{"formula": "chalcopyrite lithium selenogallate", "xc": "rev-vdW-DF2", "electron band mass [m₀]": 0.23}
{"formula": "orthorhombic SnCaSb2O8", "sg": "Cmmm", "xc": "DFT-PBEsol", "remark": "doubtful: it relaxed to a cell whose proportions differ from the given one's by over 8%", "bulk elastic modulus [GPa]": 161}
{"formula": "AgZn2InSe4", "sg": "I-42m", "xc": "DFT-PBEsol", "minimum optical phonon frequency ω_min at the Γ point (imaginary modes negative) [cm-1]": 44.55}
{"formula": "rhombohedral Pt2Ti2GeSi", "sg": "R3m", "xc": "DFT (LDA)", "E_form [eV per atom]": -0.95}